Compound; Symmetry; Case; Functional; Frequency below which phonons contribute 50% of κ_L [cm⁻¹]; Frequency below which phonons contribute 90% of κ_L [cm⁻¹]
MnGaGe; P4/nmm; at 300 kelvin; DFT (r2SCAN); 63; 164
PdTi2S6; P-1; at 600 kelvin; r2SCAN+rVV10; 65; 204
Nd4O4Se3; Amm2; at 600 kelvin; DFT (r2SCAN); 54; 316
sulvanite-type copper niobium sulfide; -; at 600 kelvin; DFT (r2SCAN); 41; 79